With binary-encounter-Bethe (BEB) theory on G0W0 levels//ωB97X-D3(BJ), we obtain for gaseous P(NH2)(OtBu)2 (name: aminobis(tert-butoxy)phosphine) (remark: not checked against measurements) an electron-impact TICS at 70 eV of 33.1 Å², an electron-impact TICS at 100 eV of 32.4 Å², an electron-impact TICS at 200 eV of 25.8 Å², an electron-impact TICS at 500 eV of 15.2 Å² and an electron-impact TICS at 1000 eV of 9.21 Å².
Calculations on gaseous WCl3 (name: tungsten trichloride) with binary-encounter-Bethe (BEB) theory on G0W0 levels//ωB97X-D3(BJ) (remark: not checked against measurements) yield an electron-impact TICS at 70 eV of 15.6 Å², an electron-impact TICS at 100 eV of 14.9 Å², an electron-impact TICS at 200 eV of 11.5 Å², an electron-impact TICS at 500 eV of 6.60 Å² and an electron-impact TICS at 1000 eV of 3.96 Å².
Calculations on gaseous SiCl(NMe2) (name: chloro(dimethylamido)silicon) with binary-encounter-Bethe (BEB) theory on G0W0 levels//ωB97X-D3(BJ) (remark: not checked against measurements) yield an electron-impact TICS at 70 eV of 15.3 Å², an electron-impact TICS at 100 eV of 14.6 Å², an electron-impact TICS at 200 eV of 11.2 Å², an electron-impact TICS at 500 eV of 6.45 Å² and an electron-impact TICS at 1000 eV of 3.87 Å².
With binary-encounter-Bethe (BEB) theory on G0W0 levels//ωB97X-D3(BJ), we obtain for gaseous GeMe2(NH2)2 (name: diaminodimethylgermane) (remark: not checked against measurements) an electron-impact TICS at 70 eV of 15.7 Å², an electron-impact TICS at 100 eV of 15.2 Å², an electron-impact TICS at 200 eV of 11.9 Å², an electron-impact TICS at 500 eV of 6.89 Å² and an electron-impact TICS at 1000 eV of 4.15 Å².